Computed values

With r2SCAN+rVV10, we obtain for the etch step (*Si)SiHCl2 → *SiCl + SiHCl(g) (SiHCl leaving) on Si(111):H (1 H per top Si) (in-plane cell area of 1.15 nm²) a change in the cell's outward dipole (after the step, with any gaseous product gone, from the surface before the step) of 0.03 e Å.